orthorhombic Nb2RuV3 (Cmmm)
functional: LAK
remark: doubtful: it includes the strain energy of another functional's geometry
energy of mixing from Nb5Ru and V5Ru in the Cmmm structure: 65.74 meV/atom